First-principles data

- PtNiSi [F-43m], +3% biaxial strain in the (110) plane: DFT-r2SCAN density of states within about 0.2 eV of the Fermi level 0.428 states/eV per atom, mean Fermi velocity 6.454 10⁵ m/s
- TiNbCo₄Al₂ [P4̄m2], biaxial ε∥ = -0.5%, (001) plane: DFT-PBE (remark: doubtful: the average over energy may be far from the value at the Fermi level itself, and can even change the other way) density of states within about 0.2 eV of the Fermi level 0.905 states/eV per atom
- β-Ti, at 2 GPa: DFT-r2SCAN density of states within about 0.2 eV of the Fermi level 2.166 states/eV per atom, mean Fermi velocity 3.073 10⁵ m/s, elastic constant C11 94.61 GPa, elastic constant C12 129.7 GPa, elastic constant C44 42.91 GPa
- Ta₂Nb₂AsP₃ [Pmm2]: r2SCAN+rVV10 (remark: doubtful: the k-mesh, or the interpolation on it, may be too coarse) density of states within about 0.2 eV of the Fermi level 0.105 states/eV per atom